Calculated properties

ErPt6Ga3 (R-3c) by r²SCAN -> incompressibility 178 GPa
LiGeB6 (Cmce, #64) by r2SCAN+rVV10 -> heat of formation -0.2 eV atom⁻¹
GaPdLa2 (Imma, #74) by r²SCAN -> shear elastic modulus 23 GPa, Young's modulus E 60 GPa
RbScTe2 (P63/mmc) by HSE06 -> theoretical bandgap energy 1.6 eV
Mg2Cd5Be3S10 (I-4) by HSE06 -> heat of formation -1.0 eV atom⁻¹
Ni(NO3)2 (R-3) by r2SCAN+U+rVV10 -> theoretical bandgap energy 3.5 eV
Hg2(OH)F3·H2O (P21/m), (100) surface by r2SCAN+rVV10 (remark: from the mean of two faces 0.3 eV apart; about 0.5 eV more on a face of like energy; the crystal distorts in a learned potential) -> semilocal electron affinity χ = E_vac − EC 5.35 eV, IE (semilocal DFT) 7.40 eV
BaGe4O9 (P321, #150) by DD-RSH-CAM with spin-orbit coupling -> theoretical bandgap energy 7.3 eV